Relaxed structures from a DFT study of TaCl5 adsorbed on a free monolayer of WS2

They can include metastable forms and reference structures, such as a clean host or a free molecule. Learned potentials proposed many of the starting structures, and made any amorphous part.

A slab (Cl5S32TaW16), relaxed in r2SCAN+rVV10 with the first atom held:
54
Lattice="12.6823 0 0 -6.3411 10.9832 0 0 0 24" pbc="T T F"
S 1.585 0.915 5
S 4.756 0.914 4.999
S 7.928 0.915 5
S 11.098 0.915 5.004
S 0 3.66 5
S 3.172 3.662 5
S 6.341 3.662 5
S 9.512 3.66 5
S -1.585 6.406 5
S 1.587 6.407 5.001
S 4.756 6.407 5.003
S 7.926 6.407 5.001
S -3.17 9.151 5
S 0.001 9.151 5
S 3.173 9.152 5.002
S 6.34 9.152 5.002
W 0.001 1.831 6.564
W 3.172 1.83 6.561
W 6.341 1.83 6.561
W 9.511 1.831 6.564
W -1.585 4.576 6.563
W 1.586 4.576 6.562
W 4.756 4.576 6.564
W 7.926 4.576 6.562
W -3.17 7.321 6.563
W 0 7.321 6.563
W 3.171 7.322 6.565
W 6.342 7.322 6.565
W -4.755 10.066 6.562
W -1.585 10.067 6.562
W 1.586 10.066 6.562
W 4.756 10.067 6.566
S 1.589 0.913 8.122
S 4.756 0.915 8.124
S 7.924 0.913 8.121
S 11.097 0.916 8.128
S 0.001 3.663 8.124
S 3.17 3.66 8.126
S 6.343 3.66 8.126
S 9.511 3.663 8.124
S -1.585 6.407 8.125
S 1.585 6.406 8.127
S 4.756 6.406 8.127
S 7.928 6.406 8.126
S -3.17 9.152 8.125
S 0 9.152 8.125
S 3.17 9.153 8.127
S 6.343 9.153 8.128
Cl 0.387 1.902 11.315
Cl 9.106 1.917 11.313
Cl -1.585 4.468 11.354
Ta 11.089 2.358 12.324
Cl 11.079 0.228 13.239
Cl -1.592 3.281 14.39

A slab (Cl5S32TaW16), relaxed in r2SCAN+rVV10 with the first atom held:
54
Lattice="12.6823 0 0 -6.3411 10.9832 0 0 0 24" pbc="T T F"
S 1.585 0.915 5
S 4.751 0.918 4.988
S 7.925 0.914 4.985
S 11.1 0.915 4.989
S 0 3.656 4.983
S 3.17 3.656 4.988
S 6.338 3.659 4.985
S 9.509 3.659 4.98
S -1.585 6.407 4.978
S 1.587 6.407 4.983
S 4.754 6.406 4.985
S 7.923 6.405 4.981
S -3.175 9.155 4.983
S 0.001 9.154 4.983
S 3.174 9.154 4.988
S 6.342 9.155 4.989
W 6.34 1.83 6.548
W 9.51 1.831 6.546
W -1.588 4.577 6.54
W 1.584 4.577 6.544
W 4.755 4.576 6.548
W 7.925 4.575 6.545
W -3.171 7.32 6.54
W 0 7.322 6.543
W 3.171 7.322 6.548
W 6.341 7.32 6.546
W -1.585 10.067 6.544
W 1.586 10.068 6.548
W -0.003 1.832 6.556
W 3.172 1.831 6.56
W -4.756 10.064 6.556
W 4.757 10.068 6.553
S 1.584 0.914 8.126
S 4.761 0.909 8.112
S 7.926 0.915 8.11
S 11.09 0.919 8.113
S -0.005 3.671 8.103
S 3.167 3.668 8.112
S 6.341 3.661 8.111
S 9.511 3.663 8.107
S -1.587 6.406 8.103
S 1.583 6.407 8.108
S 4.756 6.406 8.11
S 7.928 6.406 8.107
S -3.164 9.143 8.103
S 6.341 9.145 8.113
S -0.001 9.15 8.108
S 3.17 9.152 8.114
Cl 3.466 1.999 11.293
Cl 5.951 10.762 11.306
Cl 0.405 2.854 11.463
Cl -3.672 9.904 11.463
Ta 1.54 0.89 11.891
Cl 1.548 0.894 14.123

A slab (Cl5S32TaW16), relaxed in r2SCAN+rVV10 with the first atom held:
54
Lattice="12.6823 0 0 -6.3411 10.9832 0 0 0 24" pbc="T T F"
S 1.585 0.915 5
S 4.76 0.91 4.993
S 7.931 0.91 4.993
S 11.105 0.914 4.999
S 0.004 3.657 5.011
S 3.17 3.66 4.994
S 6.345 3.657 4.988
S 9.52 3.66 4.993
S -1.579 6.401 5
S 1.587 6.401 5.001
S 4.759 6.407 4.991
S 7.93 6.407 4.991
S 0.004 9.146 4.999
S -3.167 9.151 4.996
S 3.174 9.15 4.996
S 6.345 9.153 4.996
W 7.929 4.574 6.55
W 0.004 1.825 6.571
W 3.176 1.828 6.555
W 6.345 1.827 6.554
W 9.514 1.827 6.555
W -1.584 4.574 6.566
W 1.592 4.574 6.567
W 4.762 4.574 6.55
W -3.168 7.32 6.556
W 0.004 7.317 6.564
W 3.176 7.319 6.557
W 6.345 7.32 6.556
W -4.752 10.065 6.559
W -1.581 10.064 6.559
W 1.589 10.064 6.559
W 4.76 10.065 6.559
S 1.598 0.91 8.123
S 4.761 0.913 8.119
S 7.929 0.914 8.119
S 11.092 0.91 8.123
S 0.004 3.658 8.137
S 3.186 3.657 8.114
S 6.345 3.659 8.114
S 9.505 3.657 8.113
S -1.589 6.407 8.124
S 1.596 6.407 8.125
S 4.762 6.402 8.118
S 7.929 6.402 8.117
S -3.167 9.149 8.121
S 0.004 9.15 8.124
S 3.175 9.149 8.121
S 6.345 9.15 8.121
Cl 0.033 1.443 11.293
Cl -0.029 5.892 11.319
Cl 10.416 3.635 11.471
Cl 2.271 3.7 11.467
Ta 0.003 3.664 11.898
Cl 0.005 3.648 14.13

A slab (Cl5S32TaW16), relaxed in r2SCAN+rVV10 with the first atom held:
54
Lattice="12.6823 0 0 -6.3411 10.9832 0 0 0 24" pbc="T T F"
S 1.585 0.915 5
S 4.755 0.914 5
S 7.926 0.915 5
S 11.096 0.916 4.997
S -0.002 3.66 4.996
S 3.168 3.659 4.996
S 6.34 3.659 4.995
S 9.511 3.66 4.997
S -1.587 6.408 4.998
S 1.581 6.406 4.995
S 4.756 6.407 4.993
S 7.926 6.407 4.998
S -3.171 9.153 5.001
S -0.002 9.153 4.999
S 3.168 9.153 4.994
S 6.342 9.153 4.997
W -0.001 1.831 6.56
W 3.17 1.83 6.562
W 6.34 1.831 6.561
W 9.512 1.83 6.561
W -1.586 4.576 6.559
W 1.584 4.576 6.557
W 4.753 4.576 6.555
W 7.925 4.576 6.558
W -3.172 7.322 6.562
W -0.001 7.322 6.56
W 3.169 7.32 6.554
W 6.34 7.322 6.559
W -4.757 10.068 6.562
W -1.586 10.068 6.563
W 1.584 10.067 6.56
W 4.755 10.067 6.557
S 1.583 0.916 8.124
S 4.755 0.916 8.125
S 7.925 0.915 8.124
S 11.098 0.912 8.12
S 0 3.662 8.121
S 3.169 3.663 8.121
S 6.336 3.663 8.118
S 9.512 3.663 8.12
S -1.586 6.405 8.124
S 1.585 6.406 8.12
S 4.753 6.406 8.119
S 7.924 6.405 8.123
S 3.17 9.147 8.116
S -3.172 9.152 8.125
S 0 9.152 8.125
S 6.338 9.152 8.123
Cl 11.02 2.615 11.344
Cl 7.826 3.149 11.317
Cl 3.35 10.643 11.3
Ta 9.165 1.615 12.321
Cl 7.294 0.614 13.253
Cl 10.001 2.031 14.382
